Calculated properties

Within HSE06@PBE, wurtzite BeSe is found to have a computed energy band gap of 4.02 eV. As measured, BeSe (F-43m) has a band gap of 4.0 eV.